{"compound": "La₃Al₁₅Si₅O₃₇", "space_group": "Cc", "method": "HSE06 hybrid DFT", "density ρ [g cm⁻³]": 4.224, "average nearest-neighbour interatomic distance [Å]": 1.762, "a [Å]": 22.16, "cell length b [Å]": 11.39, "c [Å]": 9.680, "angle between the a and c axes of the conventional cell [°]": 90.50}